{"compound": "oxygen vacancy in amorphous In–Zn–O (In:Zn = 2:1)", "system": "per-site values, averaged", "method": "HISS", "remark": "a learned potential made the glass; not checked against measurements; only 7 of 32 sites gave a value; in r2SCAN it would probably ionise first at most sites; a larger cell would probably lower r2SCAN's barrier at most sites", "minimum single-hop barrier for vacancy migration, q = 0 [eV]": 1.66}
{"compound": "interstitial H in amorphous Sn-Zn oxide (Sn:Zn = 1:2)", "system": "mean over sites", "method": "DFT-r2SCAN", "remark": "a learned potential made the glass; not checked against measurements", "Em,min for one proton hop to another O, q = +1 [eV]": 0.59}
{"compound": "Cl on O's site in amorphous In-Ga-Zn oxide (In:Ga:Zn = 2:3:1)", "system": "mean over sites", "method": "DFT-r2SCAN", "remark": "a learned potential made the glass; not checked against measurements; a lower hop is often missed; one hop doesn't show how mobile it is; the sites that gave a value needn't be typical", "lowest energy barrier for one Cl jump between sites at charge state +1 [eV]": 1.21}
{"compound": "hydrogen interstitial defect in a-In-Mg-O, In/Mg = 5/1", "system": "per-site values, averaged", "method": "HSE06 (relaxed in HSE06)", "remark": "a learned potential made the glass; not checked against measurements; in r2SCAN it would probably ionise first at some sites", "Ea,min of a single metal-to-metal H hop, q = -1 [eV]": 0.69}
{"compound": "molecule of O₂ occupying an interstice in an amorphous oxide of Ga and Zn in the atomic ratio 1:5", "system": "sites beside voids, averaged", "method": "DD-PBE0", "remark": "a learned potential made the glass; not checked against measurements; it may sooner change its charge at most sites; a lower hop is often missed; one hop doesn't show how mobile it is", "lowest single-hop migration barrier of O₂ in charge state 0 [eV]": 1.75}
{"compound": "interstitial H in amorphous InGaZnO4 of low density (4.75 g/cm³)", "system": "mean over 3 sites with 1 Ga around the site", "method": "DFT-HSE06", "remark": "a learned potential made the glass; not checked against measurements; in r2SCAN it would probably ionise first at some sites; a larger cell would probably lower r2SCAN's barrier at some sites", "min. single-hop energy barrier for hydroxyl formation from H bound to metal, charge state -1 [eV]": 1.60}
{"compound": "interstitial O in amorphous In-Ga-Zn oxide (In:Ga:Zn = 3:1:1)", "system": "mean over 3 sites with 2 In + 1 Ga around the defect's anion", "method": "DFT-HSE06", "remark": "a learned potential made the glass; not checked against measurements; it may sooner change its charge at most sites; a lower hop is often missed", "lowest single-hop barrier (charge -2, the spare oxide ion moves on) [eV]": 1.08}
{"compound": "O interstitial in amorphous In-Ga-Zn-O (In:Ga:Zn = 5:1:6)", "system": "per-site values, averaged", "method": "DFT-HSE06", "remark": "a learned potential made the glass; not checked against measurements; it may sooner change its charge at most sites; a lower hop is often missed", "lowest single-hop barrier (charge 0, the O-O bond passes to another pair of O) [eV]": 1.47}
{"compound": "intact N₂ molecule in the interstitial space of amorphous In–Ga–Zn oxide (In/Ga/Zn = 2/1/1)", "system": "sites beside voids, averaged", "method": "DD-PBE0", "remark": "a learned potential made the glass; not checked against measurements; a lower hop is often missed; one hop doesn't show how mobile it is", "lowest single-hop migration barrier of N₂ in charge state 0 [eV]": 1.80}
{"compound": "an O vacancy in amorphous In-Ti oxide (In:Ti = 5:1)", "system": "mean over sites", "method": "DD-PBE0", "remark": "a learned potential made the glass; not checked against measurements; only 9 of 24 sites gave a value; in r2SCAN it would probably ionise first at most sites; a larger cell would probably lower r2SCAN's barrier at most sites", "minimum single-hop barrier for vacancy migration, q = 0 [eV]": 1.47}
{"compound": "H interstitial in amorphous In-Sn-Zn-O (In:Sn:Zn = 4:1:1)", "system": "mean for 5 sites with 2 indium and 1 zinc next to the hydroxyl oxygen", "method": "DFT-HSE06", "remark": "a learned potential made the glass; not checked against measurements", "Em,min for one proton hop to another O, q = +1 [eV]": 0.51}
{"compound": "hydrogen interstitial defect in a-In-W-O, In/W = 14/1", "system": "per-site values, averaged", "method": "HISS", "remark": "a learned potential made the glass; not checked against measurements; in r2SCAN it would probably ionise first at most sites", "Ea,min of a single metal-to-metal H hop, q = -1 [eV]": 1.00}